Computed values

r2SCAN meta-GGA predicts that α-WB has a ρ_calc of 15.63 g/cm^3, a cohesive energy of 7.46 eV/atom and a DOS at the Fermi level of 0.28 per eV per atom. Experiment gives WB (I41/amd) a density of 15730 kg/m³, or 15.73 g/cm³ (tetragonal) and a cohesive energy of 7.73 eV per atom (tetragonal, atomization energy from thermochemical data at 298 K).

DFT (PBEsol) gives CaYNi2H6 [Fm-3m] a ρ_calc of 4.95 g/cm^3, a decomposition energy (negative if stable) of 14 meV/atom and a DOS at the Fermi level of 0.19 per eV per atom.

r2SCAN+rVV10 predicts that HfOS [C2/m] has a ρ_calc of 8.34 g/cm^3 and a cohesive energy of 6.87 eV/atom.

r2SCAN meta-GGA gives ZnAl3GeN5 [P21] a ρ_calc of 4.45 g/cm^3, a decomposition energy (negative if stable) of 10 meV/atom and a cohesive energy of 5.11 eV/atom.

r2SCAN meta-GGA gives Li2HgGeTe4 [I-42m] a ρ_calc of 5.31 g/cm^3, a decomposition energy (negative if stable) of 6 meV/atom and a cohesive energy of 2.59 eV/atom.

revTPSS gives Zr6RuOs2 [I4/mmm] a ρ_calc of 10.12 g/cm^3 and a DOS at the Fermi level of 0.98 per eV per atom.

r2SCAN meta-GGA predicts that LiZnGeTaN4 [I-4] has a ρ_calc of 6.63 g/cm^3, a decomposition energy (negative if stable) of 113 meV/atom and a cohesive energy of 4.95 eV/atom.

r2SCAN meta-GGA predicts that Pa2BeB10 [Pbam] has a ρ_calc of 7.87 g/cm^3, a decomposition energy (negative if stable) of -3 meV/atom, a cohesive energy of 6.52 eV/atom and a DOS at the Fermi level of 0.43 per eV per atom.